Q: What does DFT (PBEsol) give for Ba2Mo2PO5 (space group P4/mmm)?
A: The enthalpy of formation is -2.0 eV atom⁻¹.

Q: What does hybrid DFT (HSE06) give for RuGe2 (space group I4/mcm)?
A: The enthalpy of formation is -0.2 eV atom⁻¹.

Task: estimate the SevenNet-l3i5 (machine-learned potential) result for CaSr₄Te₅ (space group R3̄m).
Answer: enthalpy of formation -1.7 eV atom⁻¹

Q: What does DFT-LDA give for PSnF₇ (space group P1̄)?
A: The enthalpy of formation is -2.7 eV atom⁻¹.

Task: estimate the DFT (PBEsol) result for AgRu₅Mo₄ (space group C2/m).
Answer: enthalpy of formation 0.1 eV atom⁻¹

Task: estimate the SevenNet-0 (machine-learned potential) result for BeNaAs (space group P4/nmm).
Answer: enthalpy of formation -0.5 eV atom⁻¹

Task: estimate the hybrid DFT (HSE06) result for Ac2OH4 (space group R-3m).
Answer: enthalpy of formation -1.2 eV atom⁻¹

Q: What does MACE-MPA-0 (machine-learned potential) give for V₃Mo₅ (space group Cmmm)?
A: The enthalpy of formation is -0.1 eV atom⁻¹.